HSE12 gives Ga substituting for Nb in AlB2-type NbB2 (P6/mmm) (4.17% Ga) a density of states within about 0.4 eV of the Fermi level of 0.267 states/eV per atom. HISS predicts that C<sub>5</sub>Ge<sub>3</sub>Si<sub>6</sub>Sn<sub>2</sub> (Pm) has a density of states within about 0.4 eV of the Fermi level of 0.107 states/eV per atom.